Task: estimate the r2SCAN+rVV10 result for ZrLiRbTe3 [P21/m].
Answer: energy above hull (E_hull) 0.0 meV per atom, cohesion energy 3.84 eV/atom, ρ 4.78 g/cm^3 and energy of formation including the spin-orbit interaction -1.174 eV/atom

Q: What does r2SCAN shifted to the HSE06 gap give for La2Ba2O5 [Pnma]?
A: The RI at 589 nm (along a) is 1.95, the refractive index at 589 nm for light polarized along b is 1.95 and the index of refraction along c at a wavelength of 589 nm is 1.96.

Q: What does r2SCAN meta-GGA give for ZnAgBa2 [P4/mmm]?
A: The zinc electric field gradient (V_zz) is -0.62 ×10²¹ V/m², the η_Q(Zn) is 0.00, the modulus of the zinc nuclear quadrupole coupling e²Qq/h is 1.84 MHz and the highest Zn NQR frequency is 0.551 MHz.

Q: What does r2SCAN+rVV10 give for SiBr3 [C2/m]?
A: The m* of holes at 6° from the c-axis is 1.2 m_0, the hole effective mass at 6° from the normal to the bc plane is 10 m_0 and the hole mass along the b-axis is 15 m_0.

Q: What does r2SCAN+rVV10 give for AlBa2SbAs [P21/m]?
A: The real part of the dielectric function at 633 nm is 7.2 and the absorptive part ε_2 of the complex permittivity for 633 nm light is 6.0.

Task: estimate the r2SCAN meta-GGA result for PdLiF4 [P21/c].
Answer: average atomic basin volume of lithium from Bader analysis 3.0 Å^3, average atomic basin volume of palladium from Bader analysis 12.2 Å^3 and average atomic basin volume of fluorine from Bader analysis 13.6 Å^3

Task: estimate the r2SCAN meta-GGA result for IrZn6 [Fm-3m].
Answer: imaginary part of the dielectric constant due to interband transitions at 3 eV 17 and imaginary part of the dielectric constant due to interband transitions at 5 eV 8.7

Task: estimate the HSE06 hybrid DFT result for YbGeBr4 [P2/m].
Answer: calculated E_g 1.98 eV